DFT results

Ta₃MoAsP₃ in Amm2, orthorhombic, vanadium incorporated on the Mo sublattice, 25% V doping; r2SCAN; lattice constant a: 3.298 Å; lattice parameter b: 6.652 Å; lattice parameter c: 11.52 Å; avg. dopant–NN distance (6 neighbors): 2.483 Å; change in average atomic volume: -0.372 %
CaScNi₂Al₄ in Amm2, orthorhombic, Y(Ca) center, 1-in-4 replacement; PBEsol; substitutional energy: -0.85 eV
ScCu2InO4 in R-3m, neutral Cu-on-Sc antisite, 32-atom cell; PBEsol; maximum local spin moment: 0.710 μ_B
BaAlSnH in P3m1, trigonal, (112̄0) face, 4.6 Å slab; mTASK; conduction band minimum below the vacuum level: 2.29 eV
CaHfV₂O₈ in I4̄m2, tetragonal, Vac(O)⁰ center (site 1 of 2), 36-atom supercell, elemental reference states; r2SCAN; defect formation energy: 5.54 eV
W₃MoSe₃Te₅ in Cm, monoclinic, V(Se)⁰ center (site 2 of 3), 24-atom supercell, elemental reference states; rVV10; defect formation energy: 3.05 eV
InGa₃P₃Sb in Pm, monoclinic; r2SCAN; Debye temperature derived from elastic moduli: 342.6 K
MgCd₂Zn₅O₈ in Pm, monoclinic; r2SCAN; effective mass of electrons: 0.17 m_e
MoRu2Ni in Imm2, (100) surface, 8.1 Å film; r2SCAN; average nearest-neighbor distance: 2.526 Å; z_max − z_min of the slab's atomic positions: 6.637 Å; closest atom–atom distance: 2.430 Å
Ni₂AuIn₂ in P4/mbm, tetragonal, (101) face, 12.0 Å slab; AM05 (remark: doubtful: it includes the strain energy of another functional's geometry); E_surf: 1.47 J/m²
Li₂S in Pnma, orthorhombic, (010) face, 7.5 Å slab; r2SCAN; computed E_gap: 3.55 eV
MnZn₂O₃ in Cc, monoclinic, Se(O) center (site 1 of 3), 1-in-18 replacement; WC; cell spin magnetic moment: 0.074 μ_B; maximum local spin moment: 4.374 μ_B
MgZrTiO5 in Cmc21, N substituting for O (site 5 of 5), 10% N; PBEsol+SOC; cell spin magnetic moment: 0.999 μ_B; maximum local spin moment: 0.528 μ_B; highest atom-resolved orbital moment mL in absolute value: 0.001 μ_B
Ag₄Al₃InSe₈ in C2, monoclinic; PET-OMat-S (machine-learned potential); formation energy from the elements: -0.57 eV per atom
MgPt₂Si₂ in C2/m, monoclinic, V(Pt)⁰ center, cell size N_atoms = 30; PBEsol; mean density of states in a window of roughly ±0.4 eV centred on EF: 0.294 states/eV per atom
ReSeTe, ultrathin sheet; HSE12s+SOC; computed largest energy gap near the Fermi level: 1.509 eV; computed energy gap between occupied and unoccupied states: 1.509 eV
TaSi2 in P3212; vdW-DF3-opt2; mean density of states in a window of roughly ±0.4 eV centred on EF: 0.301 states/eV per atom
K₂MgSnTe₄ in I4̄2m, tetragonal; r2SCAN; K0: 19 GPa
SrIrZnSn in R3m, rhombohedral, In(Sn) center, 1-in-8 replacement; PBEsol; mean density of states in a window of roughly ±0.4 eV centred on EF: 0.475 states/eV per atom
CaMgY₂ in P4mm, tetragonal, V(Y)⁰ center (next to 4 Ca and 8 Y), cell size N_atoms = 32; HSE06; mean density of states in a window of roughly ±0.4 eV centred on EF: 1.079 states/eV per atom
NaAuI₄O₁₂ in P1, triclinic, Ge(I) center (site 2 of 4), 1-in-8 replacement; HSE06; lattice constant a: 5.634 Å; lattice parameter b: 6.880 Å; lattice parameter c: 8.216 Å; avg. dopant–NN distance (3 neighbors): 1.746 Å; change in average atomic volume: -1.931 %
RhPdNiAl in F4̄3m, cubic, (110) face, 8.4 Å slab; LDA (remark: doubtful: it includes the strain energy of another functional's geometry); E_surf: 2.14 J/m²
Rh2CoSb in I4/mmm, (100) surface, 3.9 Å film; PBEsol; work function: 4.59 eV
CaMgGa₂Al in I4̄m2, tetragonal, (100) face, 8.5 Å slab; HSE06 (remark: doubtful: it includes the strain energy of another functional's geometry); E_surf: 0.98 J/m²